Simulation summary

Compound; Symmetry; System; Method; Remark; Substitution energy E_sub [eV]
cubic potassium bromide; Pm-3m; chlorine atom occupying a bromine lattice site (Cl_Br), substitution level 1/16; DFT-LDA; doubtful: it includes the strain energy of another functional's geometry; -0.15
rhombohedral Bi3Pt2Sb; R-3; cadmium atom occupying an antimony lattice site (Cd_Sb), substitution level 1/4; MACE-MPA-0 (machine-learned potential); -; 0.83
CoSn2; I4/mcm; Al substituting for Sn, 1 in 16; r2SCAN meta-GGA; -; -0.42
triclinic CdSeTeZn; P1; copper atom occupying a zinc lattice site (Cu_Zn) (next to 1 Se and 3 Te), substitution level 1/6; DFT (PBEsol); -; 1.04
MgZnSe2; P3m1; Br substituting for Se (next to 1 Mg and 3 Zn), under -0.8% of biaxial strain in the (0001) plane, 1 in 18; MACE-MPA-0 (machine-learned potential); -; 0.08
cubic LiPt2; Fd-3m; magnesium atom occupying a lithium lattice site (Mg_Li), substitution level 1/8; DFT (PBE); -; -0.75
tetragonal dicobalt boride; I4/mcm; chlorine atom occupying a boron lattice site (Cl_B), substitution level 1/8; PET-OMat-S (machine-learned potential); -; 4.50
HfZrTi2N4; I-4m2; Bi substituting for Ti (site 2 of 2), 1 in 8; WC; doubtful: it includes the strain energy of another functional's geometry; 8.12
trigonal Ba3HfO9Zr2; P-3m1; indium atom occupying a barium lattice site (In_Ba) (site 2 of 2), substitution level 1/6; MS2; doubtful: it includes the strain energy of another functional's geometry; 5.52
MnIrB2P2; P1; S substituting for B (6-fold site), 1 in 12; r2SCAN meta-GGA; doubtful: it includes the strain energy of another functional's geometry; -1.58
MgCu2-type Al2Ca; -; silicon atom occupying an aluminum lattice site (Si_Al), substitution level 1/16; DFT (PBEsol); -; -0.12
monoclinic GeN4SiSn; Cc; indium atom occupying a tin lattice site (In_Sn), substitution level 1/4; PET-OMat-S+D3(BJ) (machine-learned potential); -; 1.17
In2GaSb3; P3m1; Cd substituting for In (site 2 of 2), 1 in 8; r2SCAN meta-GGA; -; 0.56
ZrO2; P42/nmc; In substituting for Zr, 1 in 8; PET-OMat-S+D3(BJ) (machine-learned potential); -; 7.84
trigonal germanium; P-3m1; silicon on a lattice site (Si_Ge), doped at 1 in 36, biaxially strained by -2% in the (0001) plane; DFT (PBE); -; 0.07
AlB2Cr2 MAB phase; -; gallium atom occupying an aluminum lattice site (Ga_Al), biaxially strained by +1% in the ordered crystal's own (100) plane, 1 out of 5; SevenNet-0 (machine-learned potential); -; 0.60